Simulation summary

According to DD-RSH-CAM, a vanadium-on-arsenic substitution in monoclinic diarsenic triselenide in P21/c, #14 (occupying 4e with 3 Se neighbours at an average 2.42 Å) has a shortest V–Se separation, defect charge +1 of 2.42 Å, a vanadium displacement from the lattice site in the +1 charge state of 0.71 Å, a shortest V–Se separation, defect charge 0 of 2.40 Å, a vanadium displacement from the lattice site in the 0 charge state of 0.23 Å, a shortest V–Se separation, defect charge -1 of 2.56 Å and a vanadium displacement from the lattice site in the -1 charge state of 0.35 Å.
According to r²SCAN, N_O–Ta_Sn in tetragonal rutile tin(IV) oxide (ground-state configuration in each charge state) (remark: the pair may not be bound; not checked against measurements) has an Ω_rel for q = +1 with EF at the valence-band maximum of 0.9 Å³ and a defect relaxation volume in charge state +1 at EF = E_CBM of 9.5 Å³.